Computed values

Calculations on delafossite PdCoO2 (R-3m, #166) with PW91 (remark: doubtful) yield a DOS within ~0.2 eV of EF of 0.186 states/eV per atom. With r²SCAN, we obtain for Ti3MoCN3 (Amm2, #38) (under biaxial strain of -2% in the (001) plane) a DOS within ~0.2 eV of EF of 0.298 states/eV per atom. Calculations on Mg2HfGeO6 (R3, #146) with SevenNet-l3i5 (machine-learned potential) yield a mean atomic volume of 10.9 Å³/atom. Calculations on Cs2AgInBr3Cl3 (Cmmm, #65) with PBEsol yield a max. Γ phonon freq. (computed cell) of 291.8 cm-1 and a relative energy E_rel (reference: Fmm2 ordering) of 36.46 meV/atom.